Simulation summary

tetragonal ZrO2:La,Nb (P42/nmc, 3.12% La and 3.12% Nb relative to all cations) (stress-free, one quasi-random Zr30LaNbO64 cell) was studied in r2SCAN+rVV10, where its effective coordination number of O equals 3.2 and its mean bond length of O equals 2.149 Å. The reaction PH3(g) + Cl* → PH2* + HCl(g) (exchange with a surface group; the two bonds swap partners) at a surface Si atom that is rebonded to a step on Cl-terminated Si(001)-(2×1) stepped surface whose SB step edges are rebonded (4.73 nm² cell) was studied in rev-vdW-DF2//r2SCAN+rVV10 (remark: not checked against measurements; includes a rearrangement after desorption), where its desorption energy of the gaseous product equals -0.11 eV. Within r²SCAN, an O atom (bonded to 4 Zn; 2.54 Å from the defect) at an O vacancy (charge +2; the missing O was bonded to 2 In and 2 Zn; nearest metals Zn at 2.3 Å, In at 2.4 Å, Zn at 2.5 Å, In at 2.6 Å and Zn at 3.0 Å) in a-In–Ga–Zn–O with cation ratio In:Ga:Zn = 5:1:6 (remark: not checked against measurements; a learned potential made the glass; without the cell's charged background, about 0.2 eV higher per unit of positive charge; with the core hole its sign may differ) is found to have an initial-state O 1s binding-energy shift (relative to its element's mean in the defect-free film) of 0.47 eV and an initial-state O 1s binding-energy shift (relative to the same atom without the defect) of 0.48 eV. Within r2SCAN+rVV10, a gain peak (mostly the symmetric N-H stretch of weakly hydrogen-bonded NH2 bonded to Si) in the infrared difference spectrum (after less before, reacting groups only, field normal to the surface, 20 cm-1 line width) of the step N-H* + SiMe3Cl → N-SiMe2Cl* + CH4 on β-Si3N4(0001) with 6.0 NH2 and 6.0 NH per nm² (1.5 nm² cell) (remark: not checked against measurements; the product may have lower forms) is found to have an infrared intensity gained (per cell, as that of one line of the same height) of 5.6 km/mol. Within RPBE-D3//r2SCAN+rVV10, HCl on hydroxylated α-Al2O3(0001) (5.1 terminal OH, 5.1 bridging OH per nm²) (coverage 0.73 per nm², reacted: split into Cl (unbound) and H (on O), 1 Cl-H bond opened) (remark: not checked against measurements; other products may be lower) is found to have a reactive adsorption energy from the gas (negative if exothermic) of -0.98 eV. a free-standing (111) film of 10 cation layers cut from monoclinic (P21/c) HfO2 (bare) was studied in r2SCAN+rVV10 (remark: this method missed its lab check), where its change from the bulk in the spacing between cation layers 1 and 2 (counted from the surface, mean of both faces) equals -0.2 %, its change from the bulk in the spacing between cation layers 2 and 3 (counted from the surface, mean of both faces) equals 0.1 %, its change from the bulk in the spacing between cation layers 3 and 4 (counted from the surface, mean of both faces) equals 0.1 %, its change from the bulk in the spacing between cation layers 4 and 5 (counted from the surface, mean of both faces) equals 0.0 % and its change from the bulk in the spacing between cation layers 5 and 6 (counted from the surface, mean of both faces) equals 0.0 %. Within transition-state theory on r2SCAN+rVV10, the reaction SiH3* → SiH2* + H* (decomposition of an adsorbed fragment; the group's H moves to a surface Si atom that is three or more bonds from its site, and its Si atom bonds to a surface Ge atom that is two bonds from its site) at the two atoms of one dimer (Si-SiH3 and Si-H) on otherwise clean Si(001)-2×1 with one Ge atom substituted at the nearest equivalent top-layer site that is not bonded to the site (2.36 nm² cell) (remark: this method missed its lab check on barriers; a spin crossing wasn't calculated; a structure isn't fully relaxed) is found to have a log10 of the rate constant of crossing the barrier in s⁻¹ (400 °C) of 6.5, a log10 of the rate constant of crossing the barrier in s⁻¹ (600 °C) of 7.9, a log10 of the rate constant of crossing the barrier in s⁻¹ (800 °C) of 8.7 and a log10 of the rate constant of crossing the barrier in s⁻¹ (1000 °C) of 9.4. Within HSE06 on r2SCAN geometries, an O atom (bonded to 1 In, 1 Ga and 1 Zn at 1.83 to 2.13 Å) in a-In–Ga–Zn–O with cation ratio In:Ga:Zn = 1:1:2 (defect-free, quenched sample 5) (remark: such values missed their lab check; a learned potential made the glass) is found to have a quadrupole coupling C_Q of ¹⁷O of 5.61 MHz.